Computed values

LDA run on HgMgTe2 in R3m, (11-20) surface, 6.9 Å film finished: electron affinity = 4.3 eV
LAK run on WAsBr, P substituting for As in a sheet, in-plane biaxial strain ε = +2%, substitution fraction 1/12 (remark: doubtful) finished: electron affinity = 5.0 eV
GGA-PBE run on PtYSb (1 1 0) in F-43m, t_film = 11.5 Å (remark: doubtful: the k-points may have missed a band edge, or a crossing of bands) finished: electron affinity = 3.6 eV
GGA-PBE run on CdS (10-10) in P6_3mc, t_film = 3.6 Å finished: electron affinity = 3.9 eV [lab value: CdS (wurtzite, P63mc): electron affinity = 4.73 eV]
r²SCAN run on AlAs (1 1 0), t_film = 16.1 Å finished: electron affinity = 4.2 eV [lab value: AlAs (F-43m): electron affinity = 3.5 eV (300 K)]
GGA-PBE run on GeSb2Te4, 2D sheet (remark: doubtful) finished: electron affinity = 4.8 eV
LDA run on MgCl2 in Pmma, 2D sheet, layer count 3 finished: electron affinity = 3.6 eV
GGA-PBEsol run on Zn2Hg2CdTe5 (0 1 0) in Imm2, t_film = 8.9 Å finished: electron affinity = 4.1 eV
PBE0@PBE run on KNO3-III (11-20), t_film = 11.0 Å finished: electron affinity = 2.0 eV
HSE06 run on MgO, (110) film, about 10 Å thick, with Zn for the outermost Mg finished: electron affinity = 4.1 eV
vdW-DF-C09 run on AlGa2As3 (1 0 0) in Imm2, t_film = 10.2 Å finished: electron affinity = 4.2 eV
revPBE+D3(BJ) run on alpha-Sn in Fd-3m, (111) surface, 15.1 Å film, hydrogen-capped finished: electron affinity = 4.5 eV
LDA run on AlN (1 1 0) in F-43m, t_film = 4.7 Å finished: electron affinity = 3.6 eV [lab value: AlN (wurtzite, P63mc): electron affinity = 1.9 eV (298 K)]
r²SCAN run on α-Li2O (1 1 1), t_film = 10.7 Å finished: electron affinity = 0.7 eV
rev-vdW-DF2 run on tetragonal TiSrO3 (1 0 0), t_film = 11.0 Å finished: electron affinity = 4.1 eV [lab value: TiSrO3 (perovskite, Pm-3m): electron affinity = 4.1 eV]
GGA-PBEsol run on Al2CTe (11-20) in R3m, t_film = 5.4 Å finished: electron affinity = 4.3 eV